Pd3Cu2 in I4/mmm; vdW-DF3-opt2; cell volume per atom 13.6 A^3/atom
trigonal Mg$_{3}$Y$_{3}$CuZnGa in P3, trigonal, neutral $\mathrm{V_{Mg}}$, 27-atom cell; LDA; electronic DOS in a window of about ±0.4 eV centered on the Fermi energy 0.802 states/eV per atom